Formula	Symmetry	System	Method	Remark	Surface energy [J/m²]
(110)-oriented La₃AuZn₂ surface	P4/mmm	10.5 Å thick	r²SCAN+SOC	doubtful: it includes the strain energy of another functional's geometry	0.84
(101̄0)-oriented La₂Zn₃Al₆ surface	P6̄2m	13.4 Å thick	mBEEF	doubtful: it includes the strain energy of another functional's geometry	1.27
Ta4In	C2/m	(100) surface, 13.5 Å film	PET-MAD-S 1.6 (machine-learned potential)	-	3.45
Ti3MnPd4	P4/mmm	(110) surface, 8.7 Å film	HISS	doubtful: it includes the strain energy of another functional's geometry	2.04
(112̄0)-oriented Sc₄SnBiN₂ surface	P6̄m2	6.6 Å thick	HSE06 hybrid DFT	doubtful: it includes the strain energy of another functional's geometry	1.22
(101)-oriented pentavanadium trisilicide surface	I4/mcm	6.3 Å thick	DFT (PBEsol)	-	2.66
(0001)-oriented molybdenum digermanide surface	P6₂22	13.5 Å thick	MS0	doubtful: it includes the strain energy of another functional's geometry	1.60
Ba6IrPt	R-3	(11-20) surface, 11.4 Å film	HISS	doubtful: it includes the strain energy of another functional's geometry	0.44